{"compound": "SiAsTe₃", "space_group": "R3̄", "method": "r2SCAN+rVV10", "number of electrons in occupied 5s states per Te atom": 1.8, "DOS-weighted average of E − E_VBM over occupied Te 5s states [eV]": -11.23, "number of electrons in occupied 5p states per Te atom": 4.2, "DOS-weighted average of E − E_VBM over occupied Te 5p states [eV]": -2.83}